Simulation summary

Crystal	Symmetry	Theory	Remark	Result
AuV3O6	C2/m, monoclinic	r2SCAN+U	the magnetic order is undecided	largest local moment 1.14 Bohr magnetons; saturation magnetisation μ_0M_s 0.34 T; magnitude of the spin polarisation P at the Fermi energy 61 %; energy of the lowest non-ferromagnetic order relative to the ferromagnetic state 5 meV per magnetic atom
Y4FeAs4O	R-3m	r2SCAN+rVV10	the magnetic order is undecided	largest local moment 0.96 Bohr magnetons; saturation magnetisation μ_0M_s 0.00 T; magnitude of the spin polarisation P at the Fermi energy 0.00 %; energy of the lowest non-ferromagnetic order relative to the ferromagnetic state -2 meV per magnetic atom
Ni2Pd9CdTe2	P4/mmm, tetragonal	r2SCAN	the magnetic order is undecided	largest local moment 1.31 Bohr magnetons; saturation magnetisation μ_0M_s 0.11 T; magnitude of the spin polarisation P at the Fermi energy 3 %
LiZnTiRuO6	R3, rhombohedral	r2SCAN+U	-	largest local moment 1.44 Bohr magnetons; saturation magnetisation μ_0M_s 0.00 T; energy of the lowest non-ferromagnetic order relative to the ferromagnetic state -35 meV per magnetic atom
Cu3NiO4	P4/mmm	r2SCAN+U	-	largest local moment 1.64 Bohr magnetons; saturation magnetisation μ_0M_s 0.00 T; magnitude of the spin polarisation P at the Fermi energy 0.00 %
La2Co2S5	P-4m2	r2SCAN+rVV10	-	largest local moment 2.27 Bohr magnetons; saturation magnetisation μ_0M_s 0.00 T; magnitude of the spin polarisation P at the Fermi energy 0.00 %; energy of the lowest non-ferromagnetic order relative to the ferromagnetic state -160 meV per magnetic atom
Lu3ScV4Ge4	P4mm	r2SCAN	-	largest local moment 1.94 Bohr magnetons; saturation magnetisation μ_0M_s 0.00 T; magnitude of the spin polarisation P at the Fermi energy 0.00 %; energy of the lowest non-ferromagnetic order relative to the ferromagnetic state -225 meV per magnetic atom
TiV2O6	Fdd2, orthorhombic	r2SCAN+U	-	largest local moment 0.80 Bohr magnetons; saturation magnetisation μ_0M_s 0.23 T
Mn2WO5	P2_1/c, monoclinic	r2SCAN+U	-	largest local moment 4.18 Bohr magnetons; energy of the lowest non-ferromagnetic order relative to the ferromagnetic state -14 meV per magnetic atom
Na2CuCoSe2	Pmma	r2SCAN	-	largest local moment 1.91 Bohr magnetons; saturation magnetisation μ_0M_s 0.00 T; magnitude of the spin polarisation P at the Fermi energy 0.00 %; energy of the lowest non-ferromagnetic order relative to the ferromagnetic state -12 meV per magnetic atom
Mn7Fe16O32	P-1, triclinic	r2SCAN+U	-	largest local moment 4.11 Bohr magnetons; saturation magnetisation μ_0M_s 0.82 T; energy of the lowest non-ferromagnetic order relative to the ferromagnetic state -200.2 meV per magnetic atom
BaCoPtO4	Cm	r2SCAN+U	-	largest local moment 2.43 Bohr magnetons; saturation magnetisation μ_0M_s 0.00 T; energy of the lowest non-ferromagnetic order relative to the ferromagnetic state -51 meV per magnetic atom